{"formula": "fluorinated monoclinic HfO2(001) surface with 7.6 bridging F atoms per nm²", "case": "F atom (in F5Mo; bonded to Mo; F-Mo 1.81 Å; one of 3 alike) of reacted MoF6 (split into F5Mo (on Hf and O) and F (on Hf)), coverage 0.95 per nm²", "xc": "r²SCAN ΔSCF on r²SCAN+rVV10 geometries", "remark": "its lab check passed, but had no case like this; one of several forms of this termination; the surface is metastable, as it has a lower form; other products may be lower; less sure, as electrons probably drifted into a level that the hole pulls down", "EB(F 1s) (adsorbate-free surface E_vac = 0, calibrated to one experimental line) [eV]": 691.64}
{"formula": "Si(100)-(2×1), with one Cl on each dimer atom", "case": "F atom (bonded to Si of the surface; 1.4 Å below the adsorbate-free surface's top heavy atom) of reacted SF4 (split into F2S (with no bond to the surface) and 2 × F (on Si)), coverage 0.85 per nm²", "xc": "r²SCAN ΔSCF on r²SCAN+rVV10 geometries", "remark": "its lab check passed, but had no case like this; other products may be lower", "EB(F 1s) (adsorbate-free surface E_vac = 0, calibrated to one experimental line) [eV]": 691.57}
{"formula": "Ge(100)-(2×1) with one SH and one H coadsorbed on each dimer in a non-alternating arrangement along the row", "case": "F atom (in F5W; bonded to W; F-W 1.88 Å; one of 4 alike) of the adsorbed product of the step S-H* + WF6 → S-WF5* + HF, coverage 0.78 per nm²", "xc": "HSE06 ΔSCF on r²SCAN+rVV10 geometries", "remark": "its lab check passed, but had no case like this; the product may have lower forms; less sure, as electrons probably drifted into a level that the hole pulls down", "EB(F 1s) (adsorbate-free surface E_vac = 0, calibrated to one experimental line) [eV]": 690.12}
{"formula": "amorphous Si3N4 surface bearing 4.3 F nm⁻² and 4.3 NH nm⁻²", "case": "F atom (bonded to W; one of 6 alike) of intact adsorbed WF6, coverage 0.86 per nm²", "xc": "HSE06 ΔSCF on r²SCAN+rVV10 geometries", "remark": "its lab check passed, but had no case like this; one small patch, and a learned potential made the glass; the surface is metastable, as it has a lower form; at best metastable, as a reacted form is lower; less sure, as electrons probably drifted into a level that the hole pulls down", "EB(F 1s) (adsorbate-free surface E_vac = 0, calibrated to one experimental line) [eV]": 690.47}